Simulation summary

Task: estimate the TPSS result for Hf-site Mo (site 4 of 4) in rhombohedral Hf4Ti3CN6 (R3m) (doped with 25% molybdenum).
Answer: density of states within about 0.4 eV of the Fermi level 0.413 states/eV per atom

Q: What does PBEsol give for Ti-site Li (12-fold site) in tetragonal Ti5Se4 (I4/m) (doped with 6.67% lithium)?
A: The density of states within about 0.4 eV of the Fermi level is 0.710 states/eV per atom.

Task: estimate the MVS result for monoclinic MnFeAlB2 (C2/m).
Answer: density of states within about 0.4 eV of the Fermi level 0.472 states/eV per atom, spin polarisation near the Fermi level -26.74 % and largest spin moment on one atom 2.219 μB

Q: What does PBEsol give for neutral Cr on the Nb site in tetragonal Nb2CrMn (P4/mmm) (cell size N_atoms = 32)?
A: The density of states within about 0.4 eV of the Fermi level is 0.719 states/eV per atom.

Task: estimate the r2SCAN result for a neutral missing In atom in trigonal Au2Ag7InSn2 (P3m1) (cell size N_atoms = 48).
Answer: density of states within about 0.4 eV of the Fermi level 0.294 states/eV per atom

Q: What does HISS give for trigonal Y3Pd2Zn (P-3m1)?
A: The density of states within about 0.4 eV of the Fermi level is 0.522 states/eV per atom.

Task: estimate the r2SCAN result for Zr-site Na in rock salt zirconium(IV) carbide (Fm-3m) (1 of 16 replaced).
Answer: density of states within about 0.4 eV of the Fermi level 0.262 states/eV per atom

Task: estimate the TM result for rhombohedral molybdenum diboride.
Answer: density of states within about 0.4 eV of the Fermi level 0.298 states/eV per atom